According to DFT (PBE), orthorhombic Eu3S9Sb4 (Pnma, No. 62) has a spin moment at the Eu site of 6.73 Bohr magnetons.
According to r2SCAN0, tetragonal europium selenide EuSe2 (I4/mcm, No. 140) has a spin moment at the Eu site of 6.95 Bohr magnetons.
At the vdW-DF-cx level, cubic europium boride EuB6 (Pm-3m, No. 221) shows a spin moment at the Eu site of 6.66 Bohr magnetons.